With r2SCAN, we obtain for K2Po(OH)6 (R-3, rhombohedral) a volume of 11 Å³ per atom.
Calculations on C8H14N4O4 (P-1) with r2SCAN+rVV10 yield a volume of 9 Å³ per atom.
With r2SCAN, we obtain for TaMnB (P-62m, hexagonal) a volume of 11 Å³ per atom.
With r2SCAN+rVV10, we obtain for Ga3AlSe4 (P63mc, hexagonal) a volume of 25 Å³ per atom.